Computed values

bare Si(001)-2×1 surface with one Sn atom buried just below the reaction site, reaction GeH4(g) → GeH3* + H* (dissociative adsorption) at the two atoms of one dimer (bare Si and bare Si), in-plane supercell area 2.36 nm² by transition-state theory on RPBE//r²SCAN+rVV10 (remark: r2SCAN+rVV10 missed its lab check on barriers) => lg(r/s⁻¹) per free surface site, gas → TS, 1 Torr, 400 °C -0.3, lg(r/s⁻¹) per free surface site, gas → TS, 1 Torr, 600 °C 0.5, lg(r/s⁻¹) per free surface site, gas → TS, 1 Torr, 800 °C 1.0, lg(r/s⁻¹) per free surface site, gas → TS, 1 Torr, 1000 °C 1.4
the reaction SiCl3I* → SiCl2I* + Cl* on Si-terminated TaSi2(10-12) by optB88-vdW//rev-vdW-DF2 (remark: the same calculation in rev-vdW-DF2 missed its lab check) => intrinsic activation energy of the surface step, from the adsorbed reactant 0.46 eV, E_TS relative to the gas-phase reactant -0.14 eV
bare W(110), Cl atom (bonded to 3 W of the surface) of reacted ClF3 (split into Cl (on W) and 3 × F (on W)), coverage 0.88 per nm² by r²SCAN+rVV10 (remark: other products may be lower) => minimum adsorbate–substrate bond length d(Cl–W) 2.48 Å, distance from Cl to the farthest surface W atom bonded to it 2.59 Å, perpendicular height above the outermost heavy atom of the adsorbate-free substrate 1.9 Å
amorphous In-Ga-Zn oxide (In:Ga:Zn = 4:1:1), O atom (bonded to 3 In and 1 Ga at 1.87 to 2.28 Å), defect-free, quenched sample 2 by r²SCAN with semicore states (remark: such values missed their lab check; a learned potential made the glass) => nuclear quadrupole coupling constant C_Q of ¹⁷O 3.45 MHz
gaseous MoCl4(PMe3)2, name: tetrachlorobis(trimethylphosphine)molybdenum by r²SCAN-D4//ωB97X-D3(BJ) (remark: the singlet is spin-contaminated, so the true gap is probably about twice this) => singlet–triplet electronic energy gap (E_S − E_T) 0.48 eV
α-alumina (R-3c), N replacing O (N(O)), charge state +2, total spin 1/2, approximate point group C1 by DD-PBE0 on HSE06 geometries => spin population summed over all Al atoms 0.02 electrons, spin population summed over all N atoms 0.75 electrons, spin population summed over all O atoms 0.23 electrons
Al(N(CH3)2)2(CH3O) adsorbed on Al-terminated Al3Ta(110) by detailed balance with unit sticking on RPBE//rev-vdW-DF2 (remark: the same calculation in rev-vdW-DF2 missed its lab check on binding energies) => desorption rate constant at 200 °C, log10(k/s⁻¹) 4.0, desorption rate constant at 300 °C, log10(k/s⁻¹) 7.0, desorption rate constant at 400 °C, log10(k/s⁻¹) 9.1
clean ruthenium (0001) surface, (cyclopentadienyl)tris(dimethylamido)hafnium adsorbed on a full inhibitor layer of trichloro(propyl)silane (bound by Si(nPr)Cl3 → SiC3H7Cl* + 2 Cl*; 1.3 per nm²), less one molecule per cell,, in-plane cell area 1.57 nm² by transition-state theory on rev-vdW-DF2//r²SCAN+rVV10 (remark: not checked against measurements; the inhibitors move aside, over an unknown barrier; with estimated vibrations) => Arrhenius E_des for intact molecular desorption at 250 °C 3.07 eV, base-10 logarithm of the rate constant for desorption of the intact molecule in s⁻¹ at 150 °C -12.7, base-10 logarithm of the rate constant for desorption of the intact molecule in s⁻¹ at 250 °C -5.7, base-10 logarithm of the rate constant for desorption of the intact molecule in s⁻¹ at 350 °C -1.0
Bi_6 on clean tetragonal W2N(001) (β-Mo2N structure), lowest-energy structure lying parallel to the surface by PBEsol (remark: the surface is metastable, as it has a lower form) => shortest intracluster Bi–Bi distance 2.97 Å, shortest adsorbate–W(surface) distance 2.92 Å, Bader net charge on the supported cluster (positive = electron-deficient) -0.65 e, Hirshfeld net spin population N↑ − N↓ of the cluster 0.0 Bohr magnetons, cluster–support adhesion energy, E_adh (gas-phase cluster fixed in the adsorbed geometry as reference, positive for binding) 19.58 eV
non-crystalline In-Zn oxide of metal composition In:Zn = 1:3, In atom (bonded to 5 O and 1 H; to 6 O without the defect; 2.42 Å from the defect) at an O vacancy holding two H (charge +2; as one H on metal and a hydroxyl; the missing O was bonded to 1 In and 3 Zn; nearest metals Zn at 1.9 Å, Zn at 1.9 Å, In at 2.4 Å, Zn at 2.5 Å and Zn at 3.0 Å) by r²SCAN (remark: such values missed their lab check, which had only other elements; a learned potential made the glass; the sign means little, as η is near 1) => ¹¹⁵In quadrupolar coupling constant C_Q -209 MHz, quadrupole asymmetry parameter η 1
Al12Re (Im-3), r²SCAN geometry by HSE06 + Boltzmann transport with a constant mean free path (remark: not checked against measurements) => transverse orbital magnetoresistance Δρ/ρ at Bλ = 100 T nm (averaged over three axes) 1.9 %, transverse orbital magnetoresistance Δρ/ρ at Bλ = 1000 T nm (averaged over three axes) 31 %, longitudinal orbital MR (three-axis average, field × mean free path = 100 T nm) 1.2 %, longitudinal orbital MR (three-axis average, field × mean free path = 1000 T nm) 31 %
H-terminated Si(001)-(2×1) except at the reaction site, reaction Si2H6(g) → SiH3* + SiH3* (dissociative adsorption) at the two atoms of one dimer (bare Ge and bare Ge), in-plane supercell area 2.36 nm² by r²SCAN+rVV10 (remark: this method missed its lab check on barriers) => energy barrier measured from the adsorbed state 0.82 eV, saddle-point energy relative to the separated reactants 0.39 eV, activation energy of the reverse reaction 2.64 eV, energetic span of the reaction path (largest rise from any state to a later one) 0.82 eV
gaseous GaMe2(NH3), name: amminedimethylgallium by B2GP-PLYP-D3(BJ)//ωB97X-D3(BJ) (remark: not checked against measurements) => vertical ionization energy 5.96 eV, adiabatic ionization energy 4.86 eV, VEA 0.13 eV, EA_ad (anion is a loosely bound fragment complex) 0.59 eV, VDE of the anion (dissociated into weakly bound fragments) 1.44 eV
gaseous H2NCH2CH2NH2⁺, doublet, cation of: ethylenediamine by ωB97X-D3(BJ) => zero-point vibrational energy 2.992 eV
the gas-phase dissociation ZnCl(dmp) → Zn(dmp) + Cl, dmp: 3-dimethylaminopropyl by PBE0-D3(BJ)//ωB97X-D3(BJ) (remark: not checked against measurements) => ΔE_diss(0 K) 4.85 eV
amorphous In-Ga-Zn oxide (In:Ga:Zn = 2:1:1), Zn atom (bonded to 4 O; 3.15 Å from the defect) at an O vacancy (charge 0; the missing O was bonded to 4 In; nearest metals In at 1.9 Å, In at 2.2 Å, In at 2.6 Å, In at 2.7 Å and Zn at 3.2 Å) by r²SCAN (remark: not checked against measurements; a learned potential made the glass; with the core hole its sign may differ) => initial-state Zn 1s core-level binding energy shift relative to the Zn average in the defect-free film 0.23 eV, Zn 1s BE shift (initial state only, same atom, defective minus pristine) 0.15 eV